Computed values

Sr2HfS4(111) surface (Pbam, No. 55) by HSE06, as a correction to r²SCAN+rVV10 (remark: about 0.8 eV more on a face of like energy) -> ionization potential from the HSE06 hybrid functional 4.78 eV, hybrid-functional (HSE06) electron affinity at the most stable facet 2.38 eV
Ruddlesden-Popper Sr2TiO4(001) surface by HSE06, as a correction to r²SCAN+U+rVV10 -> ionization potential from the HSE06 hybrid functional 4.75 eV, hybrid-functional (HSE06) electron affinity at the most stable facet 1.22 eV
Ga2AlAsSe3(010) surface (Cm, No. 8) by HSE06, as a correction to r²SCAN+rVV10 -> ionization potential from the HSE06 hybrid functional 5.86 eV, hybrid-functional (HSE06) electron affinity at the most stable facet 4.25 eV
Cd3Te2S(100) surface (Imm2, No. 44), against: TiO2 by HSE06, as a correction to r²SCAN+rVV10 -> ionization potential from the HSE06 hybrid functional 5.86 eV, EA (HSE06) 4.44 eV
Bi2O2Se(001) surface (I4/mmm, No. 139) by HSE06, as a correction to r²SCAN+rVV10 (remark: about 1.2 eV less on a face of like energy) -> ionization potential from the HSE06 hybrid functional 5.82 eV, EA (HSE06) 4.72 eV [experiment: Bi2O2Se (I4/mmm): ionisation energy = 5.1 eV (n-type, valence band level)]
Bi2WO6 (Pca21), (110) surface by HSE06, as a correction to r²SCAN+rVV10 -> ionization potential from the HSE06 hybrid functional 6.94 eV, hybrid-functional (HSE06) electron affinity at the most stable facet 3.66 eV
CaMn2Bi2 (P21/m), (11-1) surface by HSE06, as a correction to r²SCAN+rVV10 (remark: about 0.4 eV less on a face of like energy) -> ionization potential from the HSE06 hybrid functional 3.98 eV, EA (HSE06) 3.64 eV
AlAsO3(111) surface (Pnma, No. 62) by HSE06, as a correction to r²SCAN+rVV10 (remark: from the mean of two faces 0.8 eV apart) -> ionization potential from the HSE06 hybrid functional 6.26 eV, hybrid-functional (HSE06) electron affinity at the most stable facet 1.37 eV
CdAs2(110) surface (I4_122, No. 98) by HSE06, as a correction to r²SCAN+rVV10 (remark: about 0.7 eV more on a face of like energy) -> ionization potential from the HSE06 hybrid functional 4.51 eV, EA (HSE06) 3.58 eV
Te2SO7(010) surface (Pmn2_1, No. 31) by HSE06, as a correction to r²SCAN+rVV10 -> ionization potential from the HSE06 hybrid functional 9.21 eV, hybrid-functional (HSE06) electron affinity at the most stable facet 4.23 eV
RbSrCl3(0001) surface (R-3, No. 148), atoms: as cut by HSE06, as a correction to r²SCAN -> ionization potential from the HSE06 hybrid functional 6.22 eV, EA (HSE06) -0.35 eV
Ca4ZnO5(10-110) surface (R-3m, No. 166), against: CdTe by HSE06, as a correction to r²SCAN+rVV10 -> ionization potential from the HSE06 hybrid functional 5.21 eV, EA (HSE06) 0.23 eV
AlSbO4(010) surface (Cmmm, No. 65) by HSE06, as a correction to r²SCAN+rVV10 -> ionization potential from the HSE06 hybrid functional 9.02 eV, hybrid-functional (HSE06) electron affinity at the most stable facet 5.19 eV
Hg2CdZnS4(102) surface (I-42m, No. 121) by HSE06, as a correction to r²SCAN+rVV10 -> ionization potential from the HSE06 hybrid functional 6.35 eV, EA (HSE06) 4.89 eV
MgHfO3(11-20) surface (R3c, No. 161) by HSE06, as a correction to r²SCAN+rVV10 (remark: about 0.4 eV less on a face of like energy) -> ionization potential from the HSE06 hybrid functional 8.40 eV, EA (HSE06) 1.40 eV
double perovskite Sr2CuTeO6(112) surface by HSE06, as a correction to r²SCAN+rVV10 (remark: a learned potential puts a cut that couldn't be used 0.10 J/m² lower) -> ionization potential from the HSE06 hybrid functional 7.54 eV, EA (HSE06) 4.42 eV
Ba2YInSe5(100) surface (Cmc2_1, No. 36) by HSE06, as a correction to r²SCAN+rVV10 -> ionization potential from the HSE06 hybrid functional 5.29 eV, EA (HSE06) 3.25 eV
K2LiAlP2(010) surface (Ibam, No. 72) by HSE06, as a correction to r²SCAN+rVV10 -> ionization potential from the HSE06 hybrid functional 2.00 eV, EA (HSE06) -0.82 eV
GdO(NO2) (Aem2, No. 39), (100)-oriented surface by HSE06, as a correction to r²SCAN+rVV10 -> ionization potential from the HSE06 hybrid functional 7.91 eV, hybrid-functional (HSE06) electron affinity at the most stable facet 3.86 eV
Dy2Te4SO14(100) surface (P-1, No. 2) by HSE06, as a correction to r²SCAN+rVV10 (remark: 4f levels left out) -> ionization potential from the HSE06 hybrid functional 8.57 eV, EA (HSE06) 3.67 eV
Ba3Sc2O6 (I4/mmm), (001) surface by HSE06, as a correction to r²SCAN+rVV10 -> ionization potential from the HSE06 hybrid functional 4.80 eV, EA (HSE06) 1.35 eV
AgHg2AlTe4 (I-42m), (110) surface, against: water by HSE06, as a correction to r²SCAN+rVV10 -> ionization potential from the HSE06 hybrid functional 5.51 eV, EA (HSE06) 4.54 eV
NaBiTe2(10-14) surface (R-3m, No. 166) by HSE06, as a correction to r²SCAN+rVV10 -> ionization potential from the HSE06 hybrid functional 5.18 eV, hybrid-functional (HSE06) electron affinity at the most stable facet 3.50 eV
Be2Sn2As3P(11-1) surface (C2, No. 5) by HSE06, as a correction to r²SCAN+rVV10 -> ionization potential from the HSE06 hybrid functional 5.28 eV, EA (HSE06) 3.94 eV